{"compound": "RuTi", "space_group": "Pm-3m", "system": "Re on Ti's site, rich limits set by the pure elements or spontaneous vacancies, ignoring other compounds", "method": "r²SCAN", "remark": "not checked against measurements; may not be converged with the cell's size", "Re impurity formation energy in the Ru-rich limit, referenced to bulk Re [eV]": 0.90, "Re impurity formation energy in the Ti-rich limit, referenced to bulk Re [eV]": 2.59}
{"compound": "purple plague (AuAl2)", "space_group": "Fm-3m, no. 225", "system": "Sb substitutional on Al", "method": "optB86b-vdW on r2SCAN geometries", "remark": "not checked against measurements", "defect formation energy of dissolved Sb, chemical potentials fixed by bulk Sb and bulk Al [eV]": 1.40}
{"compound": "niobium trialuminide (NbAl3)", "space_group": "I4/mmm, no. 139", "system": "Na substitutional on Nb, rich limits set by the pure elements or spontaneous vacancies, ignoring other compounds", "method": "optB86b-vdW on r2SCAN geometries", "remark": "not checked against measurements", "Na impurity formation energy in the Nb-rich limit, referenced to bulk Na [eV]": 2.99, "Na impurity formation energy in the Al-rich limit, referenced to bulk Na [eV]": 1.31}
{"compound": "platinum dialuminide (PtAl2)", "space_group": "Fm-3m, no. 225", "system": "V_Al–S complex, S next to 4 Pt and 6 Al, including the vacancy's formation, S taken from S2 gas, removed Al referred to the pure element", "method": "PBEsol on rescaled r2SCAN geometries", "remark": "not checked against measurements", "solution energy without ZPE correction [eV]": 0.51, "solution energy with zero-point vibrational energy (ZPVE) evaluated at the r2SCAN level [eV]": 0.52}
{"compound": "ScAl", "space_group": "Pm-3m", "system": "Ru on Al's site, rich limits set by the pure elements or spontaneous vacancies, ignoring other compounds", "method": "RPBE on r2SCAN geometries", "remark": "not checked against measurements", "Ru impurity formation energy in the Sc-rich limit, referenced to bulk Ru [eV]": -1.52, "Ru impurity formation energy in the Al-rich limit, referenced to bulk Ru [eV]": -0.66}
{"compound": "HfB2", "space_group": "P6/mmm", "system": "Si on B's site", "method": "r²SCAN", "remark": "not checked against measurements; may not be converged with the cell's size", "defect formation energy of dissolved Si, chemical potentials fixed by bulk Si and bulk B [eV]": 2.82}
{"compound": "Ru2Al3", "space_group": "I4/mmm, no. 139", "system": "Sc substitutional on Al, the lowest of the inequivalent sites, rich limits set by the pure elements or spontaneous vacancies, ignoring other compounds", "method": "PBEsol on r2SCAN geometries", "remark": "not checked against measurements", "Sc impurity formation energy in the Ru-rich limit, referenced to bulk Sc [eV]": -1.08, "Sc impurity formation energy in the Al-rich limit, referenced to bulk Sc [eV]": 0.04}
{"compound": "CoSi2", "space_group": "Fm-3m", "system": "K on Si's site", "method": "optB86b-vdW on r2SCAN geometries", "remark": "not checked against measurements", "defect formation energy of dissolved K, chemical potentials fixed by bulk K and bulk Si [eV]": 5.54}
{"compound": "molybdenum monocarbide (MoC)", "space_group": "P-6m2, no. 187", "system": "Os substitutional on C, rich limits set by the pure elements or spontaneous vacancies, ignoring other compounds", "method": "PBEsol on r2SCAN geometries", "remark": "not checked against measurements", "Os impurity formation energy in the Mo-rich limit, referenced to bulk Os [eV]": 7.15, "Os impurity formation energy in the C-rich limit, referenced to bulk Os [eV]": 7.60}
{"compound": "an extra Rh atom in amorphous SiO2 of low density", "system": "charge +1, Fermi level at mid-gap, mean over cells' lowest sites", "method": "DD-PBE0 on r2SCAN geometries", "remark": "not checked against measurements; the glass is a bond-switching model", "solution energy referenced to the isolated Rh atom [eV]": -2.01}
{"compound": "nickel disilicide (NiSi2)", "space_group": "Fm-3m, no. 225", "system": "He at an interstitial site, most stable site, He next to 8 Si and 6 Ni, He taken from He gas", "method": "PBEsol on rescaled r2SCAN geometries", "remark": "not checked against measurements", "solution energy without ZPE correction [eV]": 1.50, "solution energy with zero-point vibrational energy (ZPVE) evaluated at the r2SCAN level [eV]": 1.63}
{"compound": "Ti atom dissolved interstitially in amorphous SiO2", "system": "charge +3, Fermi level at mid-gap, mean over cells' lowest sites", "method": "r2SCAN+rVV10 on r2SCAN geometries", "remark": "not checked against measurements; a learned potential made the glass", "dissolution energy relative to bulk Ti [eV]": 3.36, "solution energy referenced to the isolated Ti atom [eV]": -1.52}